Ca1 F8 Li1 Pu1 (C2, #5) | DFT-r2SCAN | first-neighbor distance r(Li–F) 1.99 Å | first-neighbor distance r(Pu–F) 2.11 Å | first-neighbor distance r(Ca–F) 2.28 Å
La3YSc4O12 (Pm) | DFT-r2SCAN | first-neighbor distance r(Sc–O) 2.08 Å | first-neighbor distance r(Y–O) 2.26 Å | first-neighbor distance r(La–O) 2.36 Å
Cu1 F2 (Pbcn, #60) | r2SCAN+U | first-neighbor distance r(Cu–F) 1.91 Å
Te1 Zr5 (C2/m, #12) | DFT-r2SCAN | shortest Zr–Zr bond length 3.05 Å | first-neighbor distance r(Zr–Te) 3.10 Å
K₂Fe(SeO₄)₂·2H₂O (P1̄, #2) | r2SCAN+U | first-neighbor distance r(H–O) 0.98 Å | first-neighbor distance r(Se–O) 1.63 Å | first-neighbor distance r(Fe–O) 2.11 Å | first-neighbor distance r(K–O) 2.74 Å
U2PtSi3 (Pmm2) | DFT-r2SCAN | shortest Si–Si bond length 2.32 Å | first-neighbor distance r(Pt–Si) 2.37 Å | first-neighbor distance r(U–Si) 3.06 Å
Ir1 Mg4 Rh1 Sn2 (P6̄m2, #187) | DFT-r2SCAN | first-neighbor distance r(Ir–Sn) 2.62 Å | first-neighbor distance r(Rh–Sn) 2.62 Å | first-neighbor distance r(Mg–Ir) 2.81 Å | first-neighbor distance r(Mg–Rh) 2.82 Å
Ce2 Ru2 Sn1 (Cmmm, #65) | DFT-r2SCAN | first-neighbor distance r(Ce–Ru) 2.71 Å | first-neighbor distance r(Ru–Sn) 2.71 Å
ferroelectric NaNO₂ | DFT-r2SCAN | first-neighbor distance r(N–O) 1.26 Å | first-neighbor distance r(Na–O) 2.44 Å
Fe4 Mo1 Ti5 (P4/mmm, #123) | DFT-r2SCAN | first-neighbor distance r(Ti–Fe) 2.55 Å | first-neighbor distance r(Ti–Mo) 2.70 Å
Ba2La2ZnW2O12 (R-3) | DFT-r2SCAN | first-neighbor distance r(W–O) 1.85 Å | first-neighbor distance r(Zn–O) 2.11 Å | first-neighbor distance r(La–O) 2.47 Å | first-neighbor distance r(Ba–O) 2.67 Å
Cl4 Gd2 Se1 (C2/c, #15) | DFT-r2SCAN | first-neighbor distance r(Gd–Cl) 2.72 Å | first-neighbor distance r(Gd–Se) 2.88 Å
La2 Pd9 Sc1 (P4/mmm, #123) | DFT-r2SCAN | shortest Pd–Pd bond length 2.79 Å | first-neighbor distance r(Sc–Pd) 2.79 Å | first-neighbor distance r(La–Pd) 2.93 Å
Al4 Co1 Y1 (Cmcm, #63) | DFT-r2SCAN | first-neighbor distance r(Co–Al) 2.28 Å | shortest Al–Al bond length 2.56 Å | first-neighbor distance r(Y–Al) 3.04 Å
Ca3 Ge1 O9 Si2 (P1̄, #2) | DFT-r2SCAN | first-neighbor distance r(Si–O) 1.60 Å | first-neighbor distance r(Ge–O) 1.70 Å | first-neighbor distance r(Ca–O) 2.28 Å
Cr1 Mn1 N2 (I4̄2d, #122) | DFT-r2SCAN | first-neighbor distance r(Cr–N) 1.86 Å | first-neighbor distance r(Mn–N) 2.00 Å
σ-Ta₂Al (P4₂/mnm, #136) | DFT-r2SCAN | shortest Ta–Ta bond length 2.58 Å | shortest Al–Al bond length 2.68 Å
Ba1 F11 Zr2 (Ibam, #72) | DFT-r2SCAN | first-neighbor distance r(Zr–F) 2.00 Å | first-neighbor distance r(Ba–F) 2.66 Å
Ce1 Cu1 H1 Sb1 (P3m1, #156) | DFT-r2SCAN | first-neighbor distance r(Cu–H) 1.64 Å | first-neighbor distance r(Ce–H) 2.52 Å | first-neighbor distance r(Cu–Sb) 2.58 Å
Cl7 In3 U1 (Cm, #8) | r2SCAN+U | first-neighbor distance r(U–Cl) 2.61 Å | first-neighbor distance r(In–Cl) 2.88 Å
K2InPuO6 (Fm-3m) | r2SCAN+U | first-neighbor distance r(Pu–O) 2.00 Å | first-neighbor distance r(In–O) 2.16 Å | first-neighbor distance r(K–O) 2.94 Å
Al4 Sc3 Zr1 (Pmma, #51) | DFT-r2SCAN | first-neighbor distance r(Sc–Al) 2.92 Å | first-neighbor distance r(Zr–Al) 2.99 Å
Bi1 Ga1 Rh2 S6 (P2₁/m, #11) | DFT-r2SCAN | first-neighbor distance r(Ga–S) 2.26 Å | first-neighbor distance r(Rh–S) 2.36 Å | first-neighbor distance r(Bi–S) 2.63 Å
C₃₈H₂₀N₄O₂ (P1̄, #2) | r2SCAN+rVV10 | first-neighbor distance r(C–H) 1.08 Å | first-neighbor distance r(C–N) 1.16 Å | first-neighbor distance r(C–O) 1.33 Å | shortest C–C bond length 1.37 Å
Na2 Pu1 Se4 Sr1 (P2/m, #10) | r2SCAN+rVV10 | first-neighbor distance r(Pu–Se) 2.80 Å | first-neighbor distance r(Na–Se) 2.94 Å | first-neighbor distance r(Sr–Se) 3.04 Å
Cm2O3 (P-3m1) | DFT-r2SCAN | shortest Cm–O bond length 2.29 Å
Hf1 K4 Te4 (P4₂/nmc, #137) | r2SCAN+rVV10 | first-neighbor distance r(Hf–Te) 2.71 Å | first-neighbor distance r(K–Te) 3.52 Å
Cl6 Co1 K1 Rh1 (C2, #5) | r2SCAN+U+rVV10 | first-neighbor distance r(Rh–Cl) 2.34 Å | first-neighbor distance r(Co–Cl) 2.44 Å | first-neighbor distance r(K–Cl) 3.07 Å
Ag6 S8 Ta1 V1 (P4̄m2, #115) | r2SCAN+rVV10 | first-neighbor distance r(V–S) 2.24 Å | first-neighbor distance r(Ta–S) 2.33 Å | first-neighbor distance r(Ag–S) 2.48 Å
Hg1 I4 In2 Pb1 (C2/m, #12) | r2SCAN+rVV10 | first-neighbor distance r(Pb–I) 3.20 Å | first-neighbor distance r(Hg–In) 3.23 Å
O7 Pu2 Si2 (C2/m, #12) | DFT-r2SCAN | first-neighbor distance r(Si–O) 1.63 Å | first-neighbor distance r(Pu–O) 2.35 Å
Pt1 Ru4 Y5 (P4/mmm, #123) | DFT-r2SCAN | first-neighbor distance r(Y–Ru) 2.91 Å | first-neighbor distance r(Y–Pt) 2.99 Å